| Compound | Space group | Case | Theory | Remark | Result |
|---|---|---|---|---|---|
| ruthenium aluminide (RuAl) | Pm3̄m | fluorine atoms randomly occupying ruthenium lattice sites, 2.8 per 100 lattice sites, or 6% of the Ru sites | r²SCAN on PBEsol geometries | many defects may have changed form on relaxing | density of states at the Fermi level 0.73 states/(eV atom) |
| reaction Al(N(CH3)2)2(acac)* → Al(N(CH3)2)(acac)* + N(CH3)2* on Al-terminated θ-CuAl2(001) | - | acac: acetylacetonate | rev-vdW-DF2 | this method missed its lab check | activation barrier from the adsorbed reactant 1.09 eV; energy of the transition state relative to the gas-phase reactant -1.63 eV |
| grain boundary diffusion of Zn along the Σ5 (210)[001] symmetric tilt grain boundary in fcc Cu | - | - | PBEsol | the same calculation in r2SCAN missed its lab check; may depend on the cell's width | migration barrier of the pair of substitutional Zn and a vacancy on Cu sites (along [001]) 0.53 eV; migration barrier of the Zn interstitial or interstitialcy (along [1-20]) 0.94 eV |
| bare C54-TiSi2(001) | - | surface Ti atom (bonded to 8 Si, and to F of the adsorbate; 0.1 Å above the adsorbate-free surface's top heavy atom) beside intact adsorbed SiF4, coverage 0.64 per nm² | r²SCAN ΔSCF on r²SCAN+rVV10 geometries | its lab check passed, but had no case like this; the thin slab distorts; the surface is metastable, as it has a lower form; a bond of the surface opens | core-level Ti 2p3/2 binding-energy shift (relative to the substrate's own line) 0.85 eV; initial-state part of the Ti 2p3/2 shift (relative to the substrate's own line) 1.26 eV; final-state (screening) part of the Ti 2p3/2 shift (relative to the substrate's own line) -0.41 eV |
| elementary step HCOOH* → HCOO* + H* on CO-covered Rh(111) with 9.9 preadsorbed CO per nm² | - | supercell area of 1.01 nm² | RPBE//rev-vdW-DF2 | the barrier may be too high, as the path starts above the reactants' lowest state; the reactant is unbound in this method, so this means little | activation barrier from the adsorbed reactant 1.18 eV |
| amorphous InGaZnO4 (cooled at 270 K/ps) | - | Zn atom (bonded to 4 O; 3.01 Å from the defect) at interstitial H (charge -1; as a hydroxyl; nearest metals Zn at 2.4 Å, Zn at 2.4 Å, In at 2.5 Å, Ga at 2.6 Å and In at 2.6 Å) | r²SCAN | not checked against measurements; a learned potential made the glass; metals trap two of the electrons, and in HSE06 such forms are almost never as stable as charge +1; without the cell's charged background, about 0.2 eV higher per unit of positive charge; with the core hole its sign may differ | initial-state Zn 1s binding-energy shift (relative to its element's mean in the defect-free film) 0.01 eV; initial-state Zn 1s binding-energy shift (relative to the same atom without the defect) -0.07 eV |
| gas-phase dissociative ionization e⁻ + Ti(NEt2) → Ti + NEt2⁺ (rearranged) + 2 e⁻ | - | - | ωB97M-V//ωB97X-D3(BJ) | not checked against measurements; a ground state's spin is unsure | thermochemical threshold energy at 0 K 7.75 eV |
| In2O3 in the amorphous phase | - | In atom (neighbours O at 2.04, 2.06, 2.12, 2.19 and 2.43 Å; nearest metal In at 3.13 Å; 2.64 Å from the defect) at an O vacancy (charge +2; the missing O was bonded to 4 In; nearest metals In at 2.5 Å, In at 2.6 Å, In at 2.6 Å, In at 2.8 Å and In at 3.3 Å) | r²SCAN | such values missed their lab check, which had only other elements; a learned potential made the glass | quadrupole coupling C_Q of ¹¹⁵In -319 MHz; field-gradient asymmetry η 0.76 |
| amorphous In-Zn oxide (In:Zn = 1:5) | - | O atom (of a hydroxyl; neighbours Zn at 2.04 Å (which has 5 O), In at 2.14 Å (5 O), Zn at 2.14 Å (4 O); H at 1.017 Å; 1.02 Å from the defect) at interstitial H (charge -1; as a hydroxyl; nearest metals Zn at 2.3 Å, Zn at 2.3 Å, In at 2.5 Å, Zn at 2.6 Å and Zn at 2.6 Å) | LAK ΔSCF on r²SCAN geometries | a learned potential made the glass; it may ionize in a larger cell; metals trap two of the electrons, and in HSE06 such forms are almost never as stable as charge +1; includes a lasting rearrangement of the glass; without the cell's charged background, about 0.2 eV higher per unit of positive charge | core-level O 1s binding-energy shift (relative to its element's mean in the defect-free film) 1.33 eV |
| Cl/O/Ru(0001) coadsorption system (4.0 Cl/nm² added to 1/4 ML of hcp-site O in a 2×2 pattern) | - | removal of one surface atom as RuO2Cl2(g), 1.01 nm² supercell | RPBE//r²SCAN+rVV10 | not checked against measurements; a rebuilt layer, which a real surface needn't reach; an upper bound | removal energy (at the easiest site found, with any ligands taken from the surface) 5.87 eV |
| reaction Co(tmeda)Cl2* → Co(CH3N(CH2)CH2CH2N(CH3)CH3)Cl2* + H* on Co/Si-terminated CoSi(100) | - | tmeda: tetramethylethylenediamine | rev-vdW-DF2 | the barrier may be far too high, as the path may not begin at the reactant's lowest pose | C-H distance in the transition state (breaking bond) 1.66 Å; magnitude of the transition state's imaginary frequency (rigid slab) 726 cm-1; net Bader charge on the adsorbate in the transition state -0.78 e; zero-point correction to the forward barrier -0.18 eV |
| the gas-phase reaction Si3H8 + HF → SiH2(SiH3)F + SiH4 | - | - | transition-state theory on ωB97M-V//PBE0-D3(BJ) | not checked against measurements; the barrier from the reactants' complex may be much higher | log10 of the rate per molecule in s⁻¹ under 100 Pa of the co-reactant (200 °C) -13.0; log10 of the rate per molecule in s⁻¹ under 100 Pa of the co-reactant (300 °C) -10.2; log10 of the rate per molecule in s⁻¹ under 100 Pa of the co-reactant (400 °C) -8.2 |
| Mo(CO)6 on CO-precovered Mo(110) (4.6 CO/nm²) | - | supercell area of 1.75 nm² | optB88-vdW//rev-vdW-DF2 | the same calculation in rev-vdW-DF2 missed its lab check on clean surfaces | adsorption energy (negative if bound) -4.25 eV; change in adsorption energy from the clean surface (positive if weaker) 0.15 eV |
| ionization of the monoanion [BF(OH)3]⁻ to the dianion [BOF(OH)2]²⁻ and H⁺ in aqueous media | - | - | r²SCAN-D4/SMD//B3LYP-D4 with 12 explicit outer waters | the same calculation in ωB97M-V/SMD missed its lab check; the method's mean absolute error on like measurements is 2.6 log units | pKa at 25 °C 15.0 |
| zinc telluride | No. 216 | coherent (111) twin boundary, rotation-type twin, boundary-to-boundary separation 36 Å | HSE06 on r²SCAN geometries | not checked against measurements; a shift away from the gap comes only from the repetition | calculated band gap narrowing -0.002 eV; valence band edge relative to the perfect crystal's 0.004 eV; conduction band edge relative to the perfect crystal's 0.006 eV |
| rutile titania | No. 136 | Hf-for-Ti substitution, charge 0, atom: Ti with 6 O at 1.92 to 2.01 Å, 3.0 Å from the defect | r²SCAN ΔSCF | such values missed their lab check, which had only other elements | core-level Ti 2p binding-energy shift (relative to the perfect crystal) -0.07 eV; initial-state part of the Ti 2p shift (relative to the perfect crystal) -0.10 eV; final-state (screening) part of the Ti 2p shift (relative to the perfect crystal) 0.03 eV |
| alpha-quartz silicon dioxide | No. 154 | C-for-O substitution, charge -1, spin 1/2, about C1 symmetry, nucleus: O with 2 Si at 1.61 to 1.66 Å, 2.77 Å from the atom with the most spin | HSE06 | - | principal ¹⁷O hyperfine value (smallest in size) -0.18 MHz; principal ¹⁷O hyperfine value (middle in size) -0.53 MHz; principal ¹⁷O hyperfine value (largest in size) -8.66 MHz; core-polarization part of the isotropic ¹⁷O hyperfine coupling 1.86 MHz |
| isolated neutral Au–Pb atom pair | - | lowest-energy electronic solution found | scalar-relativistic r²SCAN | - | energy of the next electron configuration found above the lowest (0.45 Å apart) 0.79 eV; energy of the next electron configuration found above the lowest (1.3 Å apart) 0.60 eV; energy of the next electron configuration found above the lowest (1.5 Å apart) 0.07 eV; energy of the next electron configuration found above the lowest (1.6 Å apart) 0.60 eV |
| the gas-phase dissociative electron attachment e⁻ + Si(CF3)Cl2 → SiCl2⁻ + CF3 | - | - | CCSD(T)//ωB97X-D3(BJ) | not checked against measurements | thermochemical threshold energy at 0 K 0.53 eV |
| gas-phase negative ion formation via e⁻ + AlH2(SH) → AlH(SH)⁻ + H | - | - | B2GP-PLYP-D3(BJ)//ωB97X-D3(BJ) | not checked against measurements | thermochemical threshold energy at 0 K 2.05 eV |
| SiGe:Al (F-43m, N_Al = 2.2×10²⁰ cm⁻³, 0.926% of Si sites) | - | ordered alloy phase, periodic dopants in the neutral charge state, undoped r2SCAN lattice vectors, spin-orbit effects omitted | TASK on r²SCAN geometries | the same calculation in HSE06 missed its lab check | optical effective mass of the holes 0.268 m_e; unscreened plasma energy 1.06 eV |
| bare NiAl(110) | - | reaction Hf(NMe2)4 → C8H23HfN4* + H* (by C-H scission; Hf(NMe2)4 = tetrakis(dimethylamido)hafnium), 0.92 nm² cell | r²SCAN+rVV10 | crowded by its periodic images | Bader charge of the reacting Al atom at the transition state 1.90 e; Bader charge of the reacting C atom at the transition state 0.17 e; Bader charge of the reacting H atom at the transition state -0.22 e |
| an adlayer of SiH on Ni/Si-terminated NiSi(111) | - | 1.16 nm² cell | rev-vdW-DF2 | not checked against measurements; lies above a mixture of thinner and denser layers in rev-vdW-DF2 | mean formation energy per adsorbate (3.5 per nm², against SiH4(g) and H2(g)) -0.73 eV; mean formation energy per adsorbate (5.2 per nm², against SiH4(g) and H2(g)) -0.57 eV |
| amorphous In-Ga-Zn oxide (In:Ga:Zn = 1:3:6) | - | Zn atom (bonded to 4 O; to 5 O without the defect; 2.01 Å from the defect) at an O vacancy holding one H (charge -1; as H on metal; the missing O was bonded to 1 Ga and 3 Zn; nearest metals Ga at 1.7 Å, Zn at 2.0 Å, Zn at 2.7 Å, Zn at 3.1 Å and Zn at 3.2 Å) | r²SCAN | not checked against measurements; a learned potential made the glass; it may ionize in a larger cell; metals trap two of the electrons, and in HSE06 such forms are almost never as stable as charge +1; without the cell's charged background, about 0.2 eV higher per unit of positive charge; with the core hole its sign may differ | initial-state Zn 1s binding-energy shift (relative to its element's mean in the defect-free film) 0.55 eV; initial-state Zn 1s binding-energy shift (relative to the same atom without the defect) 0.16 eV |